crystal	system	functional	remark	relaxation volume (charge +3, Fermi level at the valence band top) [Å³]	relaxation volume (charge +3, Fermi level at the conduction band bottom) [Å³]
zinc-blende SiC	interstitial Al (Al(i)), in the lowest form on its migration path	DFT-PBEsol	not checked against measurements	11.7	9.8